Computed values

At the rev-vdW-DF2 level, Pd incorporated at one Si lattice site in the surface plane of NiSi(010) with mixed Ni–Si termination (b < a < c setting) shows a Pd height above the topmost atoms of the clean surface of 0.30 Å, a distance of Pd from the ideal lattice position of 0.61 Å, a shortest Pd–Ni distance of 2.55 Å, a shortest Pd–Si distance of 2.60 Å, a q<sub>Bader</sub>(Pd) of -0.28 e and a largest shift in a host atom's position of 0.33 Å.